SevenNet-l3i5 (machine-learned potential) predicts that Cs4WO5 (I4) has a wavenumber of the lowest-lying optical phonon at the Brillouin zone centre (negative if imaginary) of -87.03 cm⁻¹.

SevenNet-0 (machine-learned potential) gives tetragonal Ni4CoMn3 (I4/mmm) (remark: doubtful: it relaxed to a cell whose proportions differ from the given one's by over 8%) a wavenumber of the lowest-lying optical phonon at the Brillouin zone centre (negative if imaginary) of 116.4 cm⁻¹.